optB88-vdW//rev-vdW-DF2 gives the surface reaction CHCCCHCHO(ads) + O(ads) → CHCCCHCO(ads) + OH(ads) on Ir(100) (remark: the same calculation in rev-vdW-DF2 missed its lab check) an activation energy relative to the separately adsorbed reactants of 1.18 eV.
r²SCAN+rVV10//rev-vdW-DF2 gives the reaction Ni(CH2CHCH2)(Cp)* + H* → Ni(CH2CHCH2)* + CpH* on Al/Ni-terminated NiAl(110) precovered with 10.7 H per nm² (0.94 nm² surface supercell) (remark: the same calculation in rev-vdW-DF2 missed its lab check on clean surfaces' barriers; the layer rearranges into a higher form than its reference, and a lower one may exist; the path may rise further; only an estimate, as no saddle converged) an activation energy relative to the separately adsorbed reactants of 1.33 eV.
r²SCAN+rVV10//rev-vdW-DF2 gives the reaction H2* + I* → HI* + H* on Sc/Si-terminated ScSi(010) (axes c < a < b) (remark: the same calculation in rev-vdW-DF2 missed its lab check) an activation energy relative to the separately adsorbed reactants of 2.05 eV.
rev-vdW-DF2 gives MoOCl4* + SiI3* → MoOCl3* + SiClI3* on Si-terminated h-MoSi2(10-11) (remark: this method missed its lab check; the surface itself rearranges; an adsorbate has partly split; the path may rise further; only an estimate, as no saddle converged; further bonds break past the saddle) an activation energy relative to the separately adsorbed reactants of 1.93 eV.